Simulation summary

| compound | symmetry | case | functional | remark | result |
|---|---|---|---|---|---|
| β-Si3N4(0001) with NH2 and NH coverages of 6.0 and 6.0 nm⁻² | - | band of the antisymmetric Si-N stretch of NH bonded to two Si (one mode per cell) at the reacting site before the step Ru(dmbd)(CO)3 → Ru(dmbd)(CO)2* + CO (dmbd = 2,3-dimethylbutadiene), cell area 1.5 nm² | DFT (PBEsol) | not checked against measurements; less sure, as it couples to atoms that were held; rough, from few k-points | IR band intensity per simulation cell (sum over both field directions parallel to the surface) 420 km/mol |
| 6-cation-layer rutile (P42/mnm) TiO2(100) slab in vacuum | - | 2×2 cell, on both faces each of 1 O replaced by 2 Cl, 54 Å² cell | PBEsol on r2SCAN+rVV10 geometries | not checked against measurements; these methods wrongly put other TiO2 phases below rutile | energy relative to the bulk rutile (P42/mnm) phase and free HCl and H2O at 0 K 174.0 meV per cation |
| In vacancy near the interface of Al2O3 on an In-terminated InP(001) surface | - | IF 1, upper cation-terminated (001) InP face against Al2O3, depth 3.5 Å in InP, NN: 4 P | TASK | one site in one model; a metastable level in HSE06; the same calculation in HSE06 missed its lab check | E_t − E_v (-2/-3), InP 0.91 eV |
| bare bixbyite In2O3(111) | - | etch step *OH + *OH → *O + H2O(g) (H2O forming from OH and a neighbouring OH; once the site has reacted with 2 HCl), 1.78 nm² cell | RPBE//r2SCAN+rVV10 | not checked against measurements; other bonds change too; the initial surface may have a lower form | reaction energy (to the separated products, at the best site found) 1.48 eV |
| luzonite AlGa3As4 | - | substitutional Na on the Al site, ordered alloy | HSE06 hybrid DFT | - | E_ZPL (electron capture, initial charge -1) 0.93 eV; lattice reorganization energy λ (e⁻ capture, initial q = -1) 0.33 eV; mean phonon energy E_ph for capture of an electron by the -1 charge state 19 meV; lower bound on the Huang–Rhys factor S for electron capture in charge state -1 17.5; classical electron capture barrier for charge state -1 0.28 eV; PL peak position for radiative electron capture by the -1 charge state 0.60 eV |
| C2 adsorbed on the Ir(100) surface | - | - | rev-vdW-DF2 | this method missed its lab check | formation energy with CH4(g) and H2(g) as reference states 3.02 eV |
| zircon-type HfSiO4 | - | substitutional Sb on the Hf site, charge 0, spin 1/2, about D2d symmetry, nucleus: Sb with 8 O at 2.15 to 2.32 Å, part of the defect and with the most spin | HSE06 hybrid DFT | this charge is never the stable one; the isotropic part lacks core polarization | isotropic part of the ¹²¹Sb hyperfine tensor 21333 MHz; anisotropic ¹²¹Sb hyperfine constant b (A∥ = a + 2b) 6.17 MHz |
| amorphous Si2N2O surface with 1.7 NH2/nm², 3.4 OH/nm² and 3.4 NH/nm² | - | etch step (*NH)(*O)Si(OH)2 + H2O(g) → (*NH)Si(OH)3 + *OH (H2O breaking the Si-O back bond; once the site has reacted with 1 H2O), initial coordination shell of the reacting Si: 3 O at 1.62, 1.63 and 1.66 Å plus 1 N at 1.71 Å, scissile bond 1.66 Å, supercell area 1.18 nm² | r2SCAN+rVV10 | its edge-sharing tetrahedra may be unusually reactive; one patch of a glass that a learned potential made; one site of one small amorphous model; the surface is metastable, as it has a lower form | d(Si–O) of the new bond in the product 1.64 Å; d(O–H) of the new bond in the product 0.97 Å |
| alpha-Al2O3 | R-3c | Ca on Al's site next to Cl on O's site, charge +1, spin 1/2, about C1 symmetry, nucleus: Cl with 3 Al at 2.13 to 2.24 Å and 1 Ca at 2.51 Å, part of the defect, 6.03 Å from the atom with the most spin | HSE06 hybrid DFT | - | C_Q(³⁵Cl) 16.3 MHz; asymmetry of the EFG tensor 0.87; Voronoi atomic spin population ρ 0.002 electrons; N_p↑ − N_p↓ in the atom's PAW sphere 0.002 electrons |
| monoclinic ZrO2 | #14 | substitutional Ge on the Zr site neighboring substitutional F on the O site, charge 0, spin 1/2, on the O site with 3 Zr at a mean 2.09 Å, about C1 symmetry, nucleus: O with 3 Zr at 2.12 to 2.24 Å and 1 Ge at 2.23 Å, 2.23 Å from the atom with the most spin | HSE06 hybrid DFT | this charge is never the stable one | ¹⁷O HFC principal value A_ii (lowest in magnitude) -69.9 MHz; intermediate-magnitude principal value of the ¹⁷O hyperfine tensor -70.2 MHz; ¹⁷O A-tensor eigenvalue of largest magnitude -115 MHz; core-polarization contribution to the ¹⁷O isotropic hyperfine coupling constant 11.6 MHz |
| the gas-phase insertion Ti(CH3)Cl3 + SiF2 → Ti(SiF2CH3)Cl3 | - | - | r2SCAN-D4//ωB97X-D3(BJ) | the same calculation in ωB97M-V missed its lab check on activation energies | ΔH‡ (298 K, singlet path, vs. separated reactants) 5.9 kJ/mol |
| the aqueous cleavage of the Ge-Ge bond of Ge(GeH3)(OH)2-GeH3 (a cluster model of germanium) by water | - | 4 further explicit waters, in pure water, associative path | PBE0-D3(BJ)/SMD//B3LYP-D4 | this method missed its lab check; in ωB97M-V/SMD it lies below a neighboring minimum, so is no barrier from that side | ΔG(separated reactants → TS1) for Ge-O formation with 2 H transfers at 25 °C 84.5 kJ/mol; ΔG(separated reactants → TS2) for Ge–Ge bond cleavage at 25 °C 125.8 kJ/mol; ΔG‡ for H transfer via TS3 measured from the separated reactants at 25 °C 124.1 kJ/mol |
| 4H-SiC | - | substitutional vanadium on the Si site neighboring substitutional P on the C site, 4H polytype, charge 0, spin 1, on the quasi-cubic site of C and the quasi-cubic site of Si, about C3v symmetry, nucleus: Si with 3 C at 1.86 to 1.88 Å and 1 P at 2.15 Å, 3.72 Å from the atom with the most spin, mean of 3 alike | HSE06 hybrid DFT | the isotropic part lacks core polarization | eigenvalue of A(²⁹Si) closest to zero -8.14 MHz; median-magnitude eigenvalue of A(²⁹Si) -8.31 MHz; ²⁹Si HF tensor principal value A_ii (largest in magnitude) -11.1 MHz |
| a-SiOCN (11 at.% H, Si40O40N18C10H14 supercell) | - | reaction Si-C + HBr → Si-Br + H-C of one molecule with one Si-C bond, one typical site, d(Si–C) = 1.88 Å, ∠Si–C–X = 106°, 106° and 129° to this bond, attacked Si coordination 2 O + 1 N + 1 C, leaving C coordination 2 H + 2 Si | r2SCAN+rVV10 | barely checked against measurements; the glass is a bond-switching model; probably about 0.2 eV too low, to judge by coupled cluster on molecules | energy of the activated complex relative to the free gas and the bare glass 1.61 eV; energy barrier relative to the most stable pre-reaction complex at the bond 2.16 eV |
| reaction Co(Me-amd)2* + H* → Co(Me-amd)* + HMe-amd* on Co/Si-terminated CoSi(100) precovered with 10.2 H per nm² | - | 1.56 nm² cell, HMe-amd: N,N'-dimethylacetamidine, Me-amd: N,N'-dimethylacetamidinate | harmonic transition-state theory on rev-vdW-DF2 | this method missed its lab check on clean surfaces' barriers; a lower minimum lies just before the saddle; DFT didn't follow the whole path; may be too fast, as any rise to the separated fragments isn't counted | base-10 logarithm of the per-site forward rate constant in s⁻¹ at 200 °C and unit coverages 0.6; base-10 logarithm of the per-site forward rate constant in s⁻¹ at 300 °C and unit coverages 2.9; base-10 logarithm of the per-site forward rate constant in s⁻¹ at 400 °C and unit coverages 4.5 |
| gaseous GaCl(OH) | - | name: chloro(hydroxo)gallium | G0W0@ωB97X-D3(BJ)//ωB97X-D3(BJ) | not checked against measurements | ionisation energy of occupied level 13, counted from the highest, degenerate levels grouped 30.9 eV |
| Ta4N5 | I4/m | La on Ta's site, rich limits set by the pure elements or spontaneous vacancies, ignoring other compounds | PBEsol on r2SCAN geometries | not checked against measurements | solution energy of La under Ta-rich conditions, relative to bulk La 2.78 eV; solution energy of La under N-rich conditions, relative to bulk La -0.05 eV |
| F-43m phase of GaSb with Be-for-Ga substitution at 6.25% of the Ga positions (doping level 1.1×10²¹ cm⁻³) | - | periodic dopant array, charge state q = 0, cell fixed to the undoped r2SCAN+rVV10 lattice, no SOC | r2SCAN meta-GGA | not checked against measurements | valence band maximum relative to the Fermi level in the undoped crystal with the same hole density and a uniform neutralising background 0.385 eV |
| adsorbate-free Ge(100) reconstructed p(2×2) with buckled dimers | - | reaction GaMe3 → GaMe2* + Me* (dissociative adsorption), 1.28 nm² surface cell | r2SCAN+rVV10 | not checked against measurements | adsorption energy of the reactant before it reacts (negative values mean binding) -0.53 eV; reaction energy from separated reactants to product -2.06 eV; E(product, best site found) − E(separated reactants) -2.12 eV |
| (30-31)[1-210] symmetric tilt grain boundary in hcp Ru | - | cutoff 450 eV, 60-site bicrystal, shortest transverse dimension 2.7 Å, GBs spaced 12 Å, strained in tension along the normal at 0 K with transverse lattice vectors frozen | r2SCAN meta-GGA | not checked against measurements; a lower structure of the boundary may exist; the cell's two boundaries interact; usually a few % past an instability | theoretical tensile strength from the maximum of the normal stress–strain curve 30.6 GPa |
| non-crystalline In–Ga–Zn oxide with [In]:[Ga]:[Zn] = 2:1:2 | - | Zn atom (bonded to 5 O; 3.54 Å from the defect) at an O vacancy (charge +2; the missing O was bonded to 2 In, 1 Ga and 1 Zn; nearest metals Ga at 1.6 Å, Zn at 1.9 Å, In at 2.5 Å, In at 2.7 Å and In at 3.3 Å) | LAK on r2SCAN geometries | such values missed their lab check; a learned potential made the glass; includes a lasting rearrangement of the glass | nuclear quadrupole coupling constant C_Q of ⁶⁷Zn -8.7 MHz |
| polar o-phase (Pca21) Hf0.5Zr0.5O2 (101) film with 16 layers of metal ions and vacuum on both sides | - | polar axis along c, alternating Hf and Zr planes, clean surfaces | r2SCAN+rVV10 | the same calculation in HSE06 missed its lab check; it may have no barrier to the lower form; only metastable; the k-mesh can miss a band edge | ionisation energy I from bulk E_v at the surface with positive bound charge 4.37 eV; ionization energy from the bulk VBM at the negative polar surface 8.37 eV |
| amorphous Al2O3 on amorphous InGa3Zn2O8 | - | interstitial O (charge -2; 6.5 Å into the amorphous InGa3Zn2O8 from the interface; nearest its centre are O at 0.0 Å, Ga at 1.9 Å and Zn at 2.0 Å) in a stack | PBEsol on HSE06 geometries | atoms' shifts narrowly missed their lab check; one small model of the interface; includes a wider rearrangement of the stack; atoms move off their sites | initial-state Zn 2p BE with the defect minus that without it, for one atom 3.3 Å from the defect center -0.38 eV; initial-state Ga 2p BE with the defect minus that without it, for one atom 3.3 Å from the defect center -0.46 eV; defect-induced chemical shift of the oxygen 1s binding energy (initial state, one atom, lower-valued of 2 environments at 3.4 Å from the defect centre) -0.53 eV; initial-state contribution to the defect-induced O 1s binding-energy shift ΔE_B of an individual atom 3.4 Å from the defect center (algebraically higher of 2 distinct shifts at that distance) -0.36 eV |
| bare Au(111) | - | Cl atom (bonded to 3 Au of the surface) of the adsorbed product of the step MoCl5 → MoCl4* + Cl*, coverage 0.86 per nm² | r2SCAN on r2SCAN+rVV10 geometries | the real surface's full reconstruction is left out; the product may have lower forms | net Bader charge of the chlorine atom in the ground state -0.41 e; final-state Bader charge of Cl, including the core-hole charge 0.03 e; ΔN_Bader of the adsorbate (core-hole state minus ground state, overestimates charge transfer) 0.63 |
| Ag(111) surface carrying 4.6 adsorbed oxygen atoms per nm², with no termination before adsorption | - | removal of one surface atom as AgO(g), 0.86 nm² surface cell | r2SCAN+rVV10 | not checked against measurements; a rebuilt layer, which a real surface needn't reach; an upper bound | ΔE_removal at the most favorable site found, with any ligands drawn from the surface 4.58 eV |
| monolayer of MoS2, then modified (S replaced by 2 O: 2.9 per nm²) | - | recoil ejection of S from the surface, one trajectory with 7.75 eV imparted along the outward normal to S lying 2.17 Å below the uppermost atom and held to the surface by 4 S-Mo bonds, 1.40 nm² surface cell at 0 K | r2SCAN molecular dynamics | - | instantaneous restoring force experienced by S at time 106.12 fs -0.01 eV/Å; instantaneous restoring force experienced by S at time 130.12 fs -0.19 eV/Å; instantaneous restoring force experienced by S at time 151.12 fs -0.02 eV/Å; instantaneous restoring force experienced by S at time 172.12 fs 0.03 eV/Å |
| zircon (ZrSiO4) | - | Mn interstitial, most stable configuration on the diffusion path | HSE06 hybrid DFT | the supercell may bias an open shell's anisotropy; not checked against measurements | lowest principal value of the force dipole tensor at defect charge q = 0 (positive when it dilates the crystal) 13.8 eV; middle principal value of the elastic dipole tensor P_ij at q = 0 (positive = expands the crystal) 20.1 eV; highest principal component of the elastic dipole tensor, P_max (charge state 0, positive for expansion of the host) 23.6 eV |
| bare (110)-oriented RuAl surface | - | ordered monolayer of the amine C8H19N (R-NH2 → RNH2*, R = octyl) | r2SCAN+rVV10 on rev-vdW-DF2 geometries | not checked against measurements; r2SCAN+rVV10's magnetism here may be an artefact; a small difference, which magnifies errors | ΔE per added molecule (3.19 → 3.99 molecules/nm², ΔE < 0 favorable) -1.5 eV; ΔE per added molecule (3.99 → 5.32 molecules/nm², ΔE < 0 favorable) -1.1 eV |
| zirconium silicide ZrSi2 | #63 | - | RPBE on rescaled r2SCAN geometries | not checked against measurements | area-normalised bulk conductance in the ballistic limit ([1-10] direction, 300 K) 0.232 ×10¹⁵ S/m² |
| a-LaAlO3 | - | reaction La-O + HCl → La-Cl + H-O of one molecule with one La-O bond, a 2.6-Å bond chosen so that the product is low in energy, with 7 O on the attacked La and 4 La on the leaving O at 97°, 113° and 126° to the bond | PBE0-D3(BJ) on r2SCAN+rVV10 geometries | the same calculation in r2SCAN+rVV10 missed its lab check on reaction energies; a learned potential made the glass; other bonds change too; the search is unsure in glasses with a metal; the molecule falls apart with no barrier | energy change on reaction, starting from the free gas and the gas-free glass (negative when favoured) -1.75 eV |
| amorphous In-Ga-O with In:Ga = 2:1 | - | Ga atom (bonded to 4 O; 3.32 Å from the defect) at two interstitial H from a split H2 (charge 0; as one H on metal and a hydroxyl; the metals nearest to either H are In at 1.7 Å, Ga at 2.5 Å, In at 2.7 Å, In at 2.8 Å and In at 3.0 Å) | r2SCAN meta-GGA | such values missed their lab check; a learned potential made the glass | ⁷¹Ga quadrupole coupling C_Q (eQV_zz/h) 25.2 MHz; asymmetry η_Q of the quadrupole coupling tensor 0.81 |
| otherwise clean Si0.5Ge0.5(001)-2×1, strained to the lattice of Si (−2.0%) | - | reaction Si2H5* → SiH2* + SiH3* (decomposition of an adsorbed fragment; the group's SiH3 moves to a surface Si atom that is two bonds from its site, and its Si atom bonds to a surface Ge atom that is two bonds from its site) at the two atoms of one dimer (Si-Si2H5 and Si-H), 2.36 nm² cell | rev-vdW-DF2//r2SCAN+rVV10 | not checked against measurements; one random arrangement of the alloy; other bonds change too; the product isn't quite the equation's; the reference surface isn't in its lowest form | energy of the products relative to the reactants 1.53 eV |